Computed values

| crystal | method | remark | n-type SBH [eV] | p-type SBH [eV] |
|---|---|---|---|---|
| Au2Bi contact on diamond(001) | r²SCAN with HSE06 band edges | this method failed its lab check | 4.23 | 1.07 |